Simulation summary

Compound  Symmetry  Case  Method  Substitution energy [eV]
AgIn3P2Se2  P-4m2  Si substituting for P, 1 in 8  LDA  1.32